Computed values

When a neutral Se vacancy (6-fold site) in Sn3Se4 (R-3m) (28-atom cell, Se-rich) is calculated with hybrid DFT (HSE06) (remark: doubtful: it includes the strain energy of another functional's geometry), the defect formation energy is 1.01 eV.

We ran vdW-DF-C09 on a neutral Hf vacancy in HfAgZn (I4mm) (27-atom cell, from the pure elements) (remark: doubtful: it includes the strain energy of another functional's geometry) and found that its defect formation energy is 2.22 eV.

When a neutral Zn-site vacancy (V<sub>Zn</sub>) in cubic intermetallic ScCo<sub>4</sub>Zn (F-43m) (24-atom cell, μ<sub>i</sub> = μ<sub>i</sub>(pure element)) is calculated with r2SCAN+rVV10 (remark: doubtful: it includes the strain energy of another functional's geometry), the defect formation energy is 2.28 eV.

We ran mBEEF on a neutral Zn-on-Ag antisite defect (Zn<sub>Ag</sub>) (14-fold site) in tetragonal intermetallic RhAg<sub>3</sub>Zn<sub>4</sub> (P4/mmm) (32-atom cell, μ<sub>i</sub> = μ<sub>i</sub>(pure element)) (remark: doubtful: it includes the strain energy of another functional's geometry) and found that its defect formation energy is 0.12 eV.

We ran r2SCAN+D3(BJ) on a neutral Se-site vacancy (V<sub>Se</sub>) (site 2 of 2) in triclinic P2 Pt1 Sc6 Se3 (P-1) (36-atom cell, μ<sub>i</sub> = μ<sub>i</sub>(pure element)) and found that its defect formation energy is 4.71 eV.

When a neutral Sr-site vacancy (V<sub>Sr</sub>) in orthorhombic strontium thioaluminate (Cccm) (28-atom cell, μ<sub>i</sub> = μ<sub>i</sub>(pure element)) is calculated with r2SCAN+rVV10, the defect formation energy is 8.67 eV.

When a neutral Au-site vacancy (V<sub>Au</sub>) (5-fold site) in tetragonal barium gold tin germanide Ba<sub>2</sub>Au<sub>3</sub>Sn<sub>4</sub>Ge (P-4m2) (30-atom cell, μ<sub>i</sub> = μ<sub>i</sub>(pure element)) is calculated with AM05 (remark: doubtful: it includes the strain energy of another functional's geometry), the defect formation energy is 1.26 eV.

When neutral C at an interstitial site (C<sub>i</sub>) in tetragonal intermetallic La<sub>2</sub>AuGa<sub>7</sub> (P-4m2) (30-atom cell, μ<sub>i</sub> = μ<sub>i</sub>(pure element)) is calculated with DFT (r2SCAN), the defect formation energy is 2.43 eV.

We ran DFT (LDA) on a neutral Ga-site vacancy (V<sub>Ga</sub>) (site 7 of 8) in rhombohedral molybdenum gallium germanide Mo<sub>8</sub>Ga<sub>40</sub>Ge (R-3) (49-atom cell, μ<sub>i</sub> = μ<sub>i</sub>(pure element)) (remark: doubtful: it includes the strain energy of another functional's geometry) and found that its defect formation energy is 1.52 eV.

When a neutral O interstitial in LiScPb2O6 (R3) (40-atom cell, from the pure elements) is calculated with optB88-vdW (remark: doubtful: it includes the strain energy of another functional's geometry), the defect formation energy is 0.99 eV.

When a neutral As-on-Sb antisite defect (As<sub>Sb</sub>) (site 2 of 4) in triclinic As4 B1 Ga7 Sb4 (P1) (32-atom cell, μ<sub>i</sub> = μ<sub>i</sub>(pure element)) is calculated with r2SCAN+D3(BJ)+SOC (remark: doubtful: it includes the strain energy of another functional's geometry), the defect formation energy is -0.30 eV.

We ran hybrid DFT (HSE06) on a neutral S-site vacancy (V<sub>S</sub>) (next to 5 Pb and 1 Sn) in monoclinic lead tin sulfide Pb<sub>3</sub>SnS<sub>4</sub> (P2<sub>1</sub>/m) (32-atom cell, μ<sub>i</sub> = μ<sub>i</sub>(pure element)) and found that its defect formation energy is 2.09 eV.

We ran TM on a neutral Mg-site vacancy (V<sub>Mg</sub>) (20-fold site) in rhombohedral intermetallic Mg<sub>3</sub>Ag<sub>2</sub>Al<sub>7</sub> (R-3m) (48-atom cell, μ<sub>i</sub> = μ<sub>i</sub>(pure element)) (remark: doubtful: it includes the strain energy of another functional's geometry) and found that its defect formation energy is 1.44 eV.

When a neutral Sn-on-Si antisite defect (Sn<sub>Si</sub>) (next to 2 C) in monoclinic C3 Ge1 Si3 Sn1 (C2) (32-atom cell, μ<sub>i</sub> = μ<sub>i</sub>(pure element)) is calculated with DFT (LDA) (remark: doubtful: it includes the strain energy of another functional's geometry), the defect formation energy is 1.89 eV.

We ran PET-OMAD-S (machine-learned potential) on a neutral Ti-site vacancy (V<sub>Ti</sub>) (11-fold site) in monoclinic intermetallic Ti<sub>3</sub>Bi (C2) (32-atom simulation cell, Ti-rich chemical potentials) and found that its defect formation energy is 1.81 eV.

When a neutral O interstitial in Sc2GeSb2Te7 (P-3m1) (36-atom cell, from the pure elements) is calculated with DFT (r2SCAN) (remark: doubtful: it includes the strain energy of another functional's geometry), the defect formation energy is -2.75 eV.